GeHg<sub>2</sub>SnO<sub>5</sub> (P3m1, no. 156) by WC -> mean density of states in a window of roughly ±0.2 eV centred on E<sub>F</sub> 0.153 states/eV per atom
Fe2OS (P-6m2), at 10 GPa by AM05 -> mean density of states in a window of roughly ±0.2 eV centred on E<sub>F</sub> 1.083 states/eV per atom, degree of spin polarisation around E<sub>F</sub> -63.77 %, maximum local spin moment 1.326 Bohr magnetons
Fe2Co (Fmmm), +0.75% biaxial strain in the (010) plane by DFT (LDA) -> mean density of states in a window of roughly ±0.2 eV centred on E<sub>F</sub> 0.647 states/eV per atom, average Fermi velocity 4.085 10⁵ m/s, degree of spin polarisation around E<sub>F</sub> -43.66 %, maximum local spin moment 2.560 Bohr magnetons
Pd<sub>2</sub>GeSi (P2<sub>1</sub>, no. 4) by DFT-r2SCAN (remark: doubtful: it relaxed to a cell whose proportions differ from the given one's by over 8%) -> mean density of states in a window of roughly ±0.2 eV centred on E<sub>F</sub> 0.260 states/eV per atom
B20 NiSi by SCAN -> mean density of states in a window of roughly ±0.2 eV centred on E<sub>F</sub> 0.306 states/eV per atom
TiW<sub>2</sub>TaSi<sub>4</sub> (Pmm2, no. 25) by rVV10 -> mean density of states in a window of roughly ±0.2 eV centred on E<sub>F</sub> 0.445 states/eV per atom
Ni<sub>3</sub>Al<sub>4</sub> (C2/m, no. 12) by AM05 -> mean density of states in a window of roughly ±0.2 eV centred on E<sub>F</sub> 0.258 states/eV per atom
YNi2Si2 (I4/mmm), +0.8% uniaxial strain along [100] by DFT (LDA) -> mean density of states in a window of roughly ±0.2 eV centred on E<sub>F</sub> 0.602 states/eV per atom
BaFe<sub>2</sub>P<sub>2</sub> (I4/mmm, no. 139), under 2.5 GPa by DFT-PBEsol -> mean density of states in a window of roughly ±0.2 eV centred on E<sub>F</sub> 0.502 states/eV per atom
HfZrTiN<sub>3</sub> (P3m1, no. 156), uniaxial strain ε = +2.4% along [11-20] by AM05 -> mean density of states in a window of roughly ±0.2 eV centred on E<sub>F</sub> 0.341 states/eV per atom
Co<sub>6</sub>PtNi (P-6m2, no. 187), uniaxial strain ε = +1% along [11-20] by BLYP -> mean density of states in a window of roughly ±0.2 eV centred on E<sub>F</sub> 0.693 states/eV per atom, degree of spin polarisation around E<sub>F</sub> -52.79 %, maximum local spin moment 1.660 Bohr magnetons
ZrSnSe<sub>4</sub>, 2D slab, at the lattice parameters of ZrSnS<sub>4</sub> by DFT-PBEsol -> mean density of states in a window of roughly ±0.2 eV centred on E<sub>F</sub> 0.211 states/eV per atom
FeCoSi<sub>4</sub> (R-3m, no. 166), (0001) in-plane biaxial strain of -1.2% by DFT-PBEsol -> mean density of states in a window of roughly ±0.2 eV centred on E<sub>F</sub> 0.590 states/eV per atom, mean in-plane normal stress in the tension-positive convention -2.973 GPa
CaHgSn<sub>2</sub> (P4/mmm, no. 123) by DFT-PBEsol -> mean density of states in a window of roughly ±0.2 eV centred on E<sub>F</sub> 0.519 states/eV per atom
Co<sub>4</sub>AgCu<sub>3</sub> (I4/mmm, no. 139), +2.4% strain along [001], no Poisson relaxation by revPBE -> mean density of states in a window of roughly ±0.2 eV centred on E<sub>F</sub> 0.928 states/eV per atom, degree of spin polarisation around E<sub>F</sub> -68.01 %, maximum local spin moment 1.806 Bohr magnetons
NbW<sub>2</sub>Mo (Pm, no. 6), uniaxial strain ε = +0.75% along [100] by DFT-r2SCAN -> mean density of states in a window of roughly ±0.2 eV centred on E<sub>F</sub> 0.386 states/eV per atom, average Fermi velocity 7.788 10⁵ m/s, energy difference ΔE with respect to the unstrained lattice 0.646 meV/atom, uniaxial stress (+ tensile, − compressive) 1.760 GPa
Ge<sub>6</sub>O (P-31m, no. 162), under 5 GPa by GFN1-xTB (tight binding) (remark: doubtful: the k-mesh, or the interpolation on it, may be too coarse) -> mean density of states in a window of roughly ±0.2 eV centred on E<sub>F</sub> 0.624 states/eV per atom
CoRu (P2/m) by DFT-PBEsol -> mean density of states in a window of roughly ±0.2 eV centred on E<sub>F</sub> 1.406 states/eV per atom, degree of spin polarisation around E<sub>F</sub> 2.52 %, maximum local spin moment 0.756 Bohr magnetons
La<sub>2</sub>Ir<sub>2</sub>Ga<sub>3</sub>Sb<sub>3</sub> (Cm, no. 8), under biaxial strain of +2% in the (001) plane, other dimensions fixed by DFT-PBE -> mean density of states in a window of roughly ±0.2 eV centred on E<sub>F</sub> 0.362 states/eV per atom, energy difference ΔE with respect to the unstrained lattice 9.947 meV/atom, mean in-plane normal stress in the tension-positive convention 3.442 GPa
MnVAsBi (P3m1, no. 156), at the lattice parameters of MnVAsSb by DFT-PBEsol -> mean density of states in a window of roughly ±0.2 eV centred on E<sub>F</sub> 0.652 states/eV per atom, average Fermi velocity 2.286 10⁵ m/s, degree of spin polarisation around E<sub>F</sub> 4.89 %, maximum local spin moment 2.700 Bohr magnetons
La3Ni2B2N3 (I4/mmm), +2.4% biaxial strain in the (001) plane, other dimensions held by DFT (LDA) -> mean density of states in a window of roughly ±0.2 eV centred on E<sub>F</sub> 0.362 states/eV per atom, energy difference ΔE with respect to the unstrained lattice 17.11 meV/atom, mean in-plane normal stress in the tension-positive convention 7.987 GPa
Ni<sub>2</sub>GeSi (P2<sub>1</sub>/m, no. 11), +2% strain along [010], no Poisson relaxation by DFT-PBE -> mean density of states in a window of roughly ±0.2 eV centred on E<sub>F</sub> 0.315 states/eV per atom, energy difference ΔE with respect to the unstrained lattice 3.169 meV/atom, uniaxial stress (+ tensile, − compressive) 3.793 GPa
NbMoSe<sub>4</sub>, 2D slab by GFN1-xTB (tight binding) -> mean density of states in a window of roughly ±0.2 eV centred on E<sub>F</sub> 0.720 states/eV per atom
CoNiSi (F-43m, no. 216) by DFT-PBE -> mean density of states in a window of roughly ±0.2 eV centred on E<sub>F</sub> 1.507 states/eV per atom, average Fermi velocity 1.987 10⁵ m/s, degree of spin polarisation around E<sub>F</sub> -63.07 %, maximum local spin moment 1.191 Bohr magnetons